Calculated properties

| formula | space group | system | theory | density of states within about 0.4 eV of the Fermi level [states/eV per atom] |
|---|---|---|---|---|
| GaAlRh2 | P-3m1 | 3 + 3 superlattice | PBEsol | 0.407 |